When Mg3Zn2BeN4 (space group I212121) is calculated with DFT-HSE06, the calculated band gap is 2.30 eV.
We ran DFT-r2SCAN on ZrNbIr2Sn2 (space group R3m) and found that its calculated band gap is 0.00 eV.